Computed values

InHfTe2 (R3m, #160)
functional: r2SCAN+rVV10
CIE L*: 66
a*: 7
colour coordinate b*: 1
CIELAB chroma C*: 7

Sr3Ag4Zn4 (Immm, #71)
functional: r2SCAN
CIE L*: 88
a*: 0.00
colour coordinate b*: 0.00
CIELAB chroma C*: 0.00

VAs (P-6m2, #187)
functional: r2SCAN
CIE L*: 78
a*: -9
colour coordinate b*: 9
CIELAB chroma C*: 12

ZrRhAu (I4mm)
functional: r2SCAN
CIE L*: 72
a*: -1
colour coordinate b*: -5
CIELAB chroma C*: 5

Y8Sn3AsTe4 (R-3m, #166)
functional: r2SCAN+rVV10
CIE L*: 67
a*: -1
colour coordinate b*: 3
CIELAB chroma C*: 3

TmMo6Se8 Chevrel phase
functional: r2SCAN
CIE L*: 73
a*: 1
colour coordinate b*: 3
CIELAB chroma C*: 3

Cs3Sr(BO3)2 (P-3m1)
functional: r2SCAN
CIE L*: 26
a*: -2
colour coordinate b*: -5
CIELAB chroma C*: 5

InGaBi (P21/m)
functional: r2SCAN+rVV10
CIE L*: 92
a*: 0.00
colour coordinate b*: -1
CIELAB chroma C*: 1

Ta8Pt (Fmmm, #69)
functional: r2SCAN
CIE L*: 83
a*: -2
colour coordinate b*: 7
CIELAB chroma C*: 7

NaYNiH6 (F-43m)
functional: r2SCAN
CIE L*: 53
a*: 2
colour coordinate b*: -13
CIELAB chroma C*: 13

AgAuSn2 (R3m, #160)
functional: r2SCAN
CIE L*: 90
a*: 1
colour coordinate b*: 6
CIELAB chroma C*: 6

Y6AgS4 (Cmcm, #63)
functional: r2SCAN
CIE L*: 75
a*: 6
colour coordinate b*: 19
CIELAB chroma C*: 20